At the PBE+D3(BJ) level, the (100) surface plane of In3Al2As2Sb3 (Imm2) (8.9 Å thick film) shows an electron affinity (EA) of 4.0 eV.
At the PET-OMat-S (machine-learned potential) level, a neutral N vacancy (V_N) (next to 3 Ga and 3 Y) in YScGaN3 (P3m1) ((0001) biaxial strain ε = -3%, 24-atom cell, relative to the pure elements) shows a ΔE_f of 2.6 eV.
At the LAK level, a neutral Hf vacancy (V_Hf) in C49 hafnium disilicide (Cmcm) (30-atom simulation cell) shows an electronic DOS in a window of about ±0.4 eV centered on the Fermi energy of 0.203 states/eV per atom.
According to r²SCAN, a neutral Ga vacancy (V_Ga) in YGaO3 (R32) (40-atom simulation cell) has a computed widest gap in the density of states around E_F of 3.106 eV and a computed HOMO-LUMO energy gap ΔE_HL of 0.636 eV.
At the PBE level, the (110) surface plane of TiCrN2 (P4/mmm) (4.2 Å thick film) shows a mean NN distance of 2.032 Å, a vertical distance between the film's topmost and bottommost nuclei of 2.169 Å and a separation of the closest pair of atoms of 1.982 Å.
According to PET-OMat-S (machine-learned potential), a neutral W antisite on the Nb site (W_Nb) in NbW2CN2 (C2) (pure-element reservoirs, 24-atom supercell) has a ΔE_f of 1.5 eV.
According to PBEsol, the (11-20) surface plane of CoAuTl2Al2 (R-3m) (8.4 Å thick film) has a computed VBM–CBM gap of 0.0 eV.
According to r²SCAN, Al4AsSb3 (P-43m) has an atomic volume of 28 A^3/atom.